First-principles data

Calculations on CoP [P63/mmc] with DFT (PBEsol) yield an average DOS within approximately ±0.2 eV of the Fermi level of 0.536 states/eV per atom, a mean carrier speed at the Fermi energy of 5.124 10⁵ m/s and a total energy with respect to the Pnma structure of 102.3 meV per atom.